First-principles data

Formula	Space group	Case	Method	Workfunction [eV]
HfTa2Al2	P4/mbm	(101) surface, 10.8 Å film	BLYP	3.16
monoclinic Nb2Te3	C2/m, #12	(010) slab, 7.3 Å thick film	DFT-r2SCAN	4.64
tetragonal TaRuO4	I41md, #109	(110) slab, 4.8 Å thick film	DFT-PBEsol	5.99
hexagonal CuGe	P63/mmc, #194	(10-10) slab, 13.1 Å thick film	DFT-HSE06	4.53
tetragonal MoNiCu2	P4mm, #99	(110) slab, 5.5 Å thick film	HSE12s	4.23
monoclinic TaSn3S8	C2/m, #12	atomically thin sheet, 2L	rVV10	5.76
CaNi3Sb2	C2/m	(100) surface, 21.3 Å film	DFT-HSE06	4.05
ZrCu2In	-	(110) film, about 9 Å thick	DFT-r2SCAN	4.53